First-principles data

With MACE-MPA-0 (machine-learned potential), we obtain for Fe3PbGe2 (space group #187) an E_f of 0.12 eV per atom.
With HSE06+BSE, we obtain for ordered Na0.5Li1.5SrO2 (space group #8) an index of refraction at 589 nm (excitons included) of 1.925.
With GGA-PBEsol, we obtain for ordered Mg0.5Zn1.5Pt (space group #65) an atomic volume of 15.9 Å³/atom.
With HSE, we obtain for PtZnIn (space group #216) an E_f of -0.50 eV per atom.
Calculations on PdTeSe (space group #14) (-0.8% axial strain in the [010] direction) with r²SCAN+rVV10 yield a calculated E_gap of 0.00 eV.
With GGA-PBEsol, we obtain for Mg2OsRuO8 (space group P2) (remark: doubtful) a transverse wave speed c_T in a polycrystalline solid of 3.328 km s⁻¹ and a θ_D from elastic constants of 501.0 K.
Calculations on Pb7Ge4Si (space group #156) with HSE yield a near-Fermi-level density of states (DOS, window half-width ≈ 0.4 eV) of 0.272 states/eV per atom.
Calculations on MgZnSiO4 (space group #74) with GGA-PBEsol yield an atomic volume of 9.6 Å³/atom.
Calculations on RbK2ScCl6 (space group #148) with TASK (remark: doubtful) yield a reciprocal of the direction-averaged inverse hole effective mass of 8.141 mₑ.
With r²SCAN, we obtain for NbRuCo2 (space group #123) a cell length a of 3.701 Å, a lattice parameter c of 3.704 Å, a theoretical density of 10.21 g cm⁻³, an average nearest-neighbor distance ⟨d_NN⟩ of 2.617 Å, a shortest bond length from Ru to its first coordination sphere of 2.617 Å and a distance from Ru to its farthest first-shell neighbor of 2.618 Å.
Calculations on ordered Zr0.5Ti0.5Fe (space group #123) with HSE yield an atomic volume of 14.2 Å³/atom.
With r²SCAN, we obtain for Ca2MgPAs (space group #36) (under biaxial strain of +2.4% in the (010) plane) an atomic volume of 25.3 Å³/atom.